Computed values

Within N12-SX, KN3 in R-3m is found to have a calculated direct gap Eg,dir of 5.750 eV.
a (010)-oriented Fe2CuS3 surface in Pnma, no. 62 (film thickness 9.6 Å) was studied in HISS (remark: doubtful), where its calculated direct gap Eg,dir equals 1.454 eV.
a (110)-oriented SrBa2SeO6 surface in Fm-3m, no. 225 (film thickness 8.8 Å) was studied in hybrid DFT (HSE06), where its calculated direct gap Eg,dir equals 2.993 eV.
Within DFT (PBEsol), a (100)-oriented Si2CGe surface in Fmm2, no. 42 (film thickness 3.5 Å) (remark: doubtful: the gap is so narrow that the bands may be crossed or inverted) is found to have a calculated direct gap Eg,dir of 0.090 eV.
Within rev-vdW-DF2, a 2D slab of Sn2MgO3 in Pmm2, no. 25 (2-layer) is found to have a calculated direct gap Eg,dir of 1.737 eV.
a (11-20)-oriented SrHOCl surface in P63mc, no. 186 (film thickness 6.2 Å) was studied in hybrid DFT (HSE06), where its calculated direct gap Eg,dir equals 5.514 eV.
A (100)-cut slab of ZnSr2PAs (slab thickness of about 14 Å, indexed in the ordered cell, P atoms nearest the surface replaced with N) was studied in hybrid DFT (HSE06), where its calculated direct gap Eg,dir equals 1.063 eV.
Within hybrid DFT (HSE06), LuO2 in C2/m, no. 12 is found to have a calculated direct gap Eg,dir of 6.081 eV.
Within HISS+SOC, the (110) surface of TaN in I41md (9.2 Å film) is found to have a calculated direct gap Eg,dir of 0.956 eV.
a (010)-oriented Cd3S2Se surface in Cc, no. 9 (film thickness 7.3 Å) was studied in DFT (PBEsol), where its calculated direct gap Eg,dir equals 1.468 eV.
In the lab, GaP0.5As0.5 (alloy, F-43m) shows a smallest direct gap of 2.04 eV (polycrystal, 1e+17 carriers per cm³, 300 K, electroreflectance). CuPt-ordered Ga2PAs in R3m was studied in HSEsol, where its calculated direct gap Eg,dir equals 1.807 eV.
Within vdW-DF2, a (001)-oriented Ag2ThNa2Se4 surface in C2/m, no. 12 (film thickness 20.8 Å) is found to have a calculated direct gap Eg,dir of 1.139 eV.
YHOSe in P21/m, no. 11 was studied in DFT-LDA, where its calculated direct gap Eg,dir equals 2.643 eV.
Within hybrid DFT (HSE06), a (11-20)-oriented Zn3HgCdTe5 surface in R3m, no. 160 (film thickness 6.6 Å) is found to have a calculated direct gap Eg,dir of 2.159 eV.
The (10-11) surface of SnGe in P63/mmc (10.9 Å film, hydrogen-capped) was studied in HSEsol, where its calculated direct gap Eg,dir equals 1.091 eV.
Within DFT (r2SCAN), SrGeN2 in I-42d is found to have a calculated direct gap Eg,dir of 3.193 eV.